Simulation summary

Dy3Ni4As4 (space group Pmmm) by DFT (PBE) => lattice constant a 3.900 Å, lattice constant b 4.028 Å, lattice constant c 12.10 Å
trirutile magnesium tantalate by DFT (PBE) => formation energy -2.85 eV per atom
ThCr2Si2-type BaPd2As2 (space group I4/mmm), biaxial ε_∥ = +1.2%, (001) plane by DFT (PBEsol) (remark: doubtful) => longest distance from As to its first shell of neighbours 2.704 Å
lithium aluminate (space group P4mm), with the lattice vectors of LiGaO2 by HSE06 hybrid DFT => calculated band gap 2.11 eV
ordered Mg0.25Cd0.75Se (space group Amm2), [100] axis strained uniaxially by -3% by r2SCAN meta-GGA => volume 28.0 Å³ per atom
ordered In0.5Ga0.5Se0.5Te0.5 (space group P-6m2), pressure: 2 GPa by PBE+D3(BJ) (remark: without LO-TO splitting) => highest zone-center phonon 289 cm⁻¹
Ge2As2Te5 (space group P-3m1), biaxial ε_∥ = +3%, (0001) plane by rev-vdW-DF2 => lattice constant a 4.275 Å, lattice constant c 16.14 Å, density 6.066 g/cm³, mean distance to the nearest neighbour 2.952 Å, shortest distance from Te to its first shell of neighbours 2.892 Å, longest distance from Te to its first shell of neighbours 3.061 Å; vs observed: unstrained Ge2As2Te5 (trigonal, P-3m1): a = 4.084, c = 17.01 Å, density 6.3 g/cm³ (X-ray density)
ordered AlP0.6As0.4 (space group R3m) by PET-OMat-S (machine-learned potential) => lowest optical phonon at the zone centre (negative if imaginary) 55.66 cm⁻¹
TiSi (space group Cmmm), +3% biaxial strain in the (001) plane, other dimensions held by PET-OMAD-S (machine-learned potential) (remark: without LO-TO splitting) => highest zone-center phonon 337 cm⁻¹
TaNbO5 (space group P21/m), biaxial ε_∥ = +3.6%, (001) plane by DFT (PBEsol) => energy relative to the unstrained cell 50.03 meV/atom, mean in-plane stress, positive in tension 15.59 GPa
NbMoN2Cl2 (space group P-6m2) by optB88-vdW (remark: doubtful: it includes the strain energy of another functional's geometry) => formation energy -0.31 eV per atom
ordered Ge2.5Si0.5N4 (space group I-4) by HSE06@PBE => calculated smallest direct gap 3.855 eV
ordered Hf0.25Ti0.75N (space group C2/m), biaxial ε_∥ = +1.2%, (100) plane by DFT (PBEsol) => volume 10.0 Å³ per atom
cinnabar-phase cadmium telluride, under biaxial strain of +1.5% in the (0001) plane, other dimensions fixed by Stillinger-Weber (force field) => energy relative to the unstrained cell 2.541 meV/atom, mean in-plane stress, positive in tension 0.816 GPa
GeHf2O6 (space group C222) by DFT (PBEsol) (remark: doubtful: it includes the strain energy of another functional's geometry) => formation energy -2.76 eV per atom
GaP (space group R-3m), -2.4% biaxial strain in the (10-10) plane by mBJ (remark: doubtful) => electron effective mass 0.31 electron masses; vs observed: GaP (F-43m): electron mass 0.25 m_e (n-type, cyclotron mass, B along [100], pulsed-field cyclotron resonance)
GdCu4Ga4Al4 (space group I4/mmm) by PBE+U => largest spin moment on one atom 6.930 μB
MgZnO2 (space group R-3m), +2% uniaxial strain along [1-100], other dimensions held by DFT (PBE) => energy relative to the unstrained cell 3.707 meV/atom, uniaxial stress, positive in tension 5.526 GPa
InGa5P6 (space group P3m1) by PET-OMAD-S (machine-learned potential) => lowest optical phonon at the zone centre (negative if imaginary) 39.38 cm⁻¹
Mg2ZnO3 (space group P-3m1), [1-100] axis strained uniaxially by -0.8% by DFT (PBE) => hole mass (harmonic mean over directions) 1.140 m_e, energy relative to the unstrained cell 0.545 meV/atom, uniaxial stress, positive in tension -2.023 GPa
Ga4AlBAs6 (space group Cm) by DFT (PBEsol) => density 5.033 g/cm³, mean distance to the nearest neighbour 2.324 Å, lattice constant a 14.55 Å, lattice constant b 3.884 Å, lattice constant c 9.297 Å, β of the conventional cell 105.8 °
HfVMn (space group Imma), [001] axis strained uniaxially by +1% by PET-OMat-S (machine-learned potential) => volume 15.2 Å³ per atom
tin nitride (space group I-43d) by r2SCAN meta-GGA => electron effective mass 0.09 electron masses
AuSbSe2 (space group C2/m) by DFT (PBE) (remark: doubtful) => mean Fermi velocity 8.654 10⁵ m/s